| Formula | System | Theory | Remark | in vacuo electronic energy contribution to the free energy of activation at 25 °C [kJ/mol] | Implicit solvation term in ΔG‡ (25 °C) [kJ/mol] | Zero-point vibrational energy (ZPVE) contribution to the Gibbs energy of activation at 25 °C [kJ/mol] | Thermal enthalpy correction to ΔG‡ (excluding ZPE) at 25 °C [kJ/mol] | −TΔS contribution to ΔG‡ at 25 °C [kJ/mol] |
|---|---|---|---|---|---|---|---|---|
| aqueous-phase scission of the germanium–silicon bond in GeH₂(SiH₃)-SiH₃ (a molecular model for SiGe) by the F⁻ ion | adduct-free direct pathway, 1 M etchant, 3 added explicit waters | ωB97M-V/SMD//B3LYP-D4 | this method missed its lab check; ωB97M-V's barriers for Ge and SiGe are far above those from measured etch rates | 50.5 | 62.0 | 2.5 | -0.1 | 53.6 |